DFT results

ordered Ta$_{0.5}$Nb$_{0.5}$B in R$\bar{3}$m by MACE-MPA-0 (machine-learned potential) → shear modulus (Hill average) 191.7 GPa, Young's modulus (Hill average) 470.8 GPa, elastic constant C11 526.5 GPa, elastic constant C12 142.6 GPa, elastic constant C13 193.8 GPa, elastic constant C33 482.2 GPa
MnFePdNi5 in Pmm2 by PET-OMat-S (machine-learned potential) → shear modulus (Hill average) 85.90 GPa, Young's modulus (Hill average) 219.5 GPa, Poisson's ratio (Hill average) 0.278, longitudinal speed of sound in a polycrystal 5.576 km/s, transverse speed of sound in a polycrystal 3.093 km/s, elastic Debye temperature 450.5 K
sodium cadmium antimonide (NaCdSb) in P4/nmm by PET-OMAD-S (machine-learned potential) → shear modulus (Hill average) 12.24 GPa, Young's modulus (Hill average) 32.17 GPa, elastic constant C11 61.33 GPa, elastic constant C12 13.33 GPa, elastic constant C13 16.52 GPa, elastic constant C33 46.11 GPa
Al3As2Sb in Imm2 by rev-vdW-DF2 → shear modulus (Hill average) 36.08 GPa, Young's modulus (Hill average) 90.21 GPa, Poisson's ratio (Hill average) 0.250, Vickers hardness (empirical estimate) 5.448 GPa, longitudinal speed of sound in a polycrystal 5.330 km/s